KPb in P4/mmm; r²SCAN (remark: doubtful: the cell and its end members may not have kept one structure); energy of mixing from K and Pb in the Fm-3m structure -135.8 meV/atom